Simulation summary

| Crystal | Space group | Method | Formation energy [eV atom⁻¹] | lab value |
|---|---|---|---|---|
| CaInTaO5 | C2/c | r2SCAN | -2.74 | - |
| YPd3Ga2 | P6/mmm, No. 191 | r2SCAN | -0.80 | - |
| ZrRuAl | Pnma, No. 62 | r2SCAN | -0.67 | - |
| Cd2SnCl8 | I-42m, No. 121 | r2SCAN+rVV10 | -1.25 | - |
| La3FeAl3Si2 | P-62m | r2SCAN | -0.54 | - |
| C15H19NO2S | P-1, No. 2 | r2SCAN+rVV10 | -0.09 | - |
| Ag3Au | I4/mmm | r2SCAN | -0.06 | - |
| CuSiO3·H2O | R-3 | r2SCAN+U | -1.78 | formation enthalpy = -324.8 kcal/mol for CuSiO3(H2O) (dioptase) |
| MgZr4 | I4/m, No. 87 | r2SCAN | 0.06 | - |
| ordered BaGa0.5Al1.5 | Pmm2, No. 25 | r2SCAN | -0.35 | - |
| HfTaN | P3m1, No. 156 | r2SCAN | -1.20 | - |
| C2H5FeN2O2S | P21/c, No. 14 | r2SCAN+rVV10 | -0.22 | - |
| C16H12Br2CuN8 | P-1, No. 2 | r2SCAN+rVV10 | 0.08 | - |
| Zr4NbIn3 | I4/mcm | r2SCAN | -0.32 | - |
| Ce4O4S3 | Pbam | r2SCAN | -3.19 | - |
| La4MgNi | F-43m, No. 216 | r2SCAN | -0.16 | - |
| ordered MgIn0.5Ga2.5 | Pbam, No. 55 | r2SCAN | -0.03 | - |
| Eu2TcH6 | Fm-3m, No. 225 | r2SCAN | -0.58 | - |
| C18H16O4 | P21, No. 4 | r2SCAN+rVV10 | -0.21 | - |
| Ba2Pd4AuSb3 | P-4m2, No. 115 | r2SCAN | -0.81 | - |
| Y5Co2Au2 | P-1 | r2SCAN | -0.42 | - |
| Y4Ag3Au | P4/mmm | r2SCAN | -0.47 | - |
| VWMo6 | Cmmm, No. 65 | r2SCAN | -0.06 | - |
| AgZn3 | Cmcm | r2SCAN | -0.03 | AgZn3 (P63/mmc): formation enthalpy = -21.8 kJ/mol, or -0.0564 eV/atom (298 K) |